Calculated properties

Crystal	Symmetry	Case	Method	Remark	Substitution energy [eV]
AsTeY	Pnma	substitutional Sb impurity at the Te site, site fraction 1/8	HSE	doubtful: it includes the strain energy of another functional's geometry	1.79
Bi4F2OSr8	I4/mmm	substitutional Se impurity at the Bi site (14-fold site), site fraction 1/8	MACE-MPA-0 (machine-learned potential)	-	-0.98
paraelectric antimony sulfide iodide	-	substitutional Cd impurity at the Sb site, site fraction 1/8	r2SCAN+D3(BJ)	-	0.58
ordered CdS0.75Se0.25	P-4m2	substitutional Bi impurity at the Cd site (next to 2 S and 2 Se), site fraction 1/16	PET-OMat-S+D3(BJ) (machine-learned potential)	-	1.56
Ge4InPd3Sr2	C222	substitutional Si impurity at the Ge site (site 2 of 3), site fraction 1/12	PET-OMat-S (machine-learned potential)	-	-0.02
GaPtZr4	I422	substitutional Y impurity at the Zr site, site fraction 1/16	r2SCAN+SOC	doubtful: it includes the strain energy of another functional's geometry	0.43
Ge2SeSn2Te3	R3m	substitutional Li impurity at the Ge site (next to 3 Se and 3 Te), site fraction 1/8	GGA-PBEsol	-	-1.50
Ca2Zn4Ga3Si	P-4m2	In substituting for Zn (site 3 of 3), 1 in 12	HSE	-	0.34
PbS4Sn3	Pm	substitutional Cl impurity at the S site (site 3 of 4), site fraction 1/16	r2SCAN+rVV10	-	0.15
PRuS	P21/c	substitutional Se impurity at the S site, site fraction 1/12	GGA-PBEsol	-	0.64
Hf2S4Se2Ta	P-1	substitutional Sb impurity at the Se site, site fraction 1/8	PET-MAD-S 1.6 (machine-learned potential)	doubtful: it includes the strain energy of another functional's geometry	2.52
ZrAg5	P4/mmm	Cd substituting for Ag (site 3 of 3), 1 in 20	r2SCAN+rVV10	-	-0.21
AsCuTe3	P21	substitutional S impurity at the As site, site fraction 1/8	GGA-PBEsol	-	0.39
tetraarsenic triselenide (As4Se3)	R-3m	substitutional P impurity at the As site (3-fold site), site fraction 1/28	LDA	doubtful: it includes the strain energy of another functional's geometry	0.17
NSr3Zn	R-3m	substitutional Mg impurity at the Zn site, site fraction 1/7	r2SCAN+rVV10	-	0.20
CN2NbTa2	P3m1	substitutional Mo impurity at the Nb site, site fraction 1/4	r2SCAN+SOC	-	0.44